- Li2TaNbO6 [R3], +2% biaxial strain in the (0001) plane, other dimensions held: PBE mean distance to the nearest neighbour 1.960 Å, shortest distance from Ta to its first shell of neighbours 1.915 Å, longest distance from Ta to its first shell of neighbours 2.132 Å
- orthorhombic Hg₄GaVO₈ (mercury gallium vanadium oxide) [F222], shear strain of +3.6% between the [001] and [010] directions: PBE+D3(BJ) mean distance to the nearest neighbour 1.888 Å, shortest distance from O to its first shell of neighbours 1.722 Å, longest distance from O to its first shell of neighbours 2.076 Å
- VWMoS₆ (vanadium tungsten molybdenum sulfide), two-dimensional structure, in the unit cell of NbWMoS₆: LDA mean distance to the nearest neighbour 2.360 Å, height between the outermost atoms 3.058 Å, mean distance from the V site to its 6 nearest neighbours 2.340 Å
- orthorhombic Ge1 Si1 Ta1 [Pmc2₁], in the unit cell of MoGeSi: PBEsol mean distance to the nearest neighbour 2.502 Å, mean distance from the Ta site to its 9 nearest neighbours 2.631 Å
- tetragonal Sb1 Sm1 Te1 [P4/nmm], shear strain of +2.25% between the [110] and [001] directions: PBEsol mean distance to the nearest neighbour 3.094 Å, shortest distance from Te to its first shell of neighbours 3.131 Å, longest distance from Te to its first shell of neighbours 3.242 Å
- cubic palladium disulfide (PdS₂) [Pa3̄], in the unit cell of PdSe₂: PBE mean distance to the nearest neighbour 2.260 Å, mean distance from the S site to its 4 nearest neighbours 2.520 Å
- monoclinic lithium tetrachlorogallate (LiGaCl₄) [C2/m], uniaxial [010] strain of +3%, laterally clamped: PBE+D3(BJ) mean distance to the nearest neighbour 2.386 Å, shortest distance from Ga to its first shell of neighbours 2.284 Å, longest distance from Ga to its first shell of neighbours 2.485 Å
- trigonal C3 Ge1 Si2 [P3m1], in the unit cell of SnSi₂C₃: PBE mean distance to the nearest neighbour 1.980 Å, mean distance from the Ge site to its 4 nearest neighbours 2.044 Å